We ran r2SCAN on BaCe2Se3 (P-3m1, no. 164) and found that its net spin moment is 0.45 μB per atom.
When CoPdNi4 (P3m1) is calculated with r2SCAN, the net spin moment is 0.86 μB per atom.
When V2Co3 (I4/mmm) is calculated with LDA (remark: doubtful), the net spin moment is 0.32 μB per atom.
When TaRhCo4 (F-43m, no. 216) is calculated with PBEsol+SOC, the net spin moment is 0.89 μB per atom.
When FeNiP (P-62m, no. 189) (strained +5.4% in shear between [11-20] and [0001]) is calculated with MS0, the net spin moment is 0.62 μB per atom.
We ran HSE06 on YNi3Au2 (P6/mmm) (on the lattice of YNi3Cu2) and found that its net spin moment is 0.32 μB per atom.
When FeIr3 (P2/m, no. 10) is calculated with PBEsol+SOC, the net spin moment is 0.00 μB per atom.
When GdInO3 (R-3c) is calculated with PBEsol, the net spin moment is 1.40 μB per atom.
We ran rSCAN on NbNiCuIn (F-43m, no. 216) (using the HfNiCuIn cell parameters) and found that its net spin moment is 0.00 μB per atom.
We ran WC on Ir3Ni (R-3m, no. 166) and found that its net spin moment is 0.00 μB per atom.
We ran r2SCAN+rVV10 on HfTiMoCo (P4mm, no. 99) and found that its net spin moment is 0.13 μB per atom.
We ran LDA on TaVPt6 (Cmmm) and found that its net spin moment is 0.03 μB per atom.